Simulation summary

rhombohedral La₆IrO₁₂ (R3̄), neutral O vacancy (VO) (next to 4 La), 38-atom simulation cell by r²SCAN+D3(BJ)-ATM -> total spin magnetic moment of the cell 4 Bohr magnetons, maximum atom-resolved spin moment 1.017 Bohr magnetons
rhombohedral CdOsF₆ (R3̄), neutral Cd vacancy (VCd), 32-atom simulation cell by r2SCAN -> total spin magnetic moment of the cell 10 Bohr magnetons
rhombohedral In₂O₃, Au at the In position (AuIn), 1 of 12 replaced by TASK -> total spin magnetic moment of the cell 2 Bohr magnetons, maximum atom-resolved spin moment 0.907 Bohr magnetons
monoclinic MgC₂O₄ (P2₁/c), Li at the Mg position (LiMg), 1 of 4 replaced by r²SCAN+rVV10 -> total spin magnetic moment of the cell 1 Bohr magnetons, maximum atom-resolved spin moment 0.119 Bohr magnetons
4H-SiC (P63mc), Ni substituting for Si (site 2 of 2), 1 in 16 by WC (remark: doubtful: the moment doesn't fit the electron count, so bands are partly filled on this k-mesh) -> total spin magnetic moment of the cell 0.812 Bohr magnetons, maximum atom-resolved spin moment 0.350 Bohr magnetons
rhombohedral Mg₂CrCo₃S₈ (R3̄m), Sn at the Co position (SnCo), 1 of 6 replaced by PBEsol+SOC (remark: not the ground state) -> total spin magnetic moment of the cell 6.998 Bohr magnetons, maximum atom-resolved spin moment 2.782 Bohr magnetons, magnitude of the largest atomic orbital magnetic moment 0.021 Bohr magnetons
triclinic Rb₉BaCu₂Sb₄ (P1), dopants far apart by PBEsol (remark: doubtful: the moment doesn't fit the electron count, so bands are partly filled on this k-mesh) -> total spin magnetic moment of the cell 1.75 Bohr magnetons, maximum atom-resolved spin moment 0.103 Bohr magnetons
rhombohedral Ga₈P₃As₅ (R3m), neutral As vacancy (VAs) (site 1 of 5), 48-atom simulation cell by LDA (remark: doubtful) -> total spin magnetic moment of the cell 0.260 Bohr magnetons, maximum atom-resolved spin moment 0.022 Bohr magnetons